Computed values

| compound | symmetry | system | method | remark | Zr-91 spin-dipolar hyperfine constant A_dip (A∥ = A_iso + 2A_dip) [MHz] |
|---|---|---|---|---|---|
| monoclinic ZrO₂ | P2₁/c, no. 14 | F_{O}-Cl_{O} complex, charge -1, spin 1/2, on the O site with 3 Zr at a mean 2.09 Å and the O site with 3 Zr at a mean 2.09 Å, about C1 symmetry, nucleus: Zr with 7 O at 2.06 to 2.29 Å, 3.26 Å from the atom with the most spin | r2SCAN on HSE06 geometries | hardly checked against measurements for such a metal; this charge is never the stable one; the orbital term is left out, and may be large; the isotropic part lacks core polarization; in a test radical the isotropic part was over 25% off the all-electron value | -2.07 |
| HfZrO4 | Pc | Sc on Hf's site next to interstitial H, polar orthorhombic phase, Hf and Zr in alternate (001) planes, charge -1, spin 1/2, about C1 symmetry, nucleus: Zr with 7 O at 2.04 to 2.29 Å, 3.55 Å from the atom with the most spin | PBEsol on HSE06 geometries | hardly checked against measurements for such a metal; this charge is never the stable one; the orbital term is left out, and may be large; the isotropic part lacks core polarization | -0.67 |
| tetragonal ZrSiO₄ | I4₁/amd, no. 141 | Hᵢ-La_{Zr} complex, charge +1, spin 1/2, about C1 symmetry, nucleus: Zr with 8 O at 2.06 to 2.30 Å, 2.22 Å from the atom with the most spin | DD-PBE0 on HSE06 geometries | this charge is never the stable one; the isotropic part lacks core polarization | 0.56 |
| orthorhombic HfO₂ (hafnium oxide) | Pca2₁, no. 29 | Zr_{Hf}-Ta_{Hf} complex, charge 0, spin 1/2, about C1 symmetry, nucleus: Zr with 7 O at 2.04 to 2.28 Å, part of the defect, 3.77 Å from the atom with the most spin | HSE06 | hardly checked against measurements for such a metal; the electron may be partly the host's own; the isotropic part lacks core polarization | 0.55 |